Compound	Theory	Remark	Reaction energy E_rxn, non-interacting separate adsorbates [eV]
*SiClI → *SiCl + *I on the Co/Si-terminated CoSi₂(110) facet	rev-vdW-DF2	not checked against measurements	-0.63
*AlHF₂ → *AlHF + *F on the Al/Ru-terminated RuAl(110) facet	RPBE//rev-vdW-DF2	this method puts whole depositions too far uphill	0.56